Computed values

Crystal, Case, Method, Remark, Change in adsorption energy relative to the clean surface (positive = weaker binding) [eV]
BH2 adsorbed on Ir(111) precovered with 3.1 acac per nm², "1.61 nm² cell, acac: acetylacetonate", optB88-vdW//rev-vdW-DF2, the same calculation in rev-vdW-DF2 missed its lab check on clean surfaces; the layer rearranges into a lower form than its reference; an adsorbed state may be short-lived; the layer has a lower arrangement that the search missed; the search may have missed a lower arrangement of the layer; the clean surface's cell may differ in width, 0.35
MoH2(EtCp)2 adsorbed on Mo(110) precovered with 9.1 CO per nm², in-plane cell area 1.75 nm², rev-vdW-DF2, "this method missed its lab check on clean surfaces; an adsorbate's ring lies on the surface, and has nearly left its metal; an adsorbed state may be short-lived; it may split as it lands", 1.58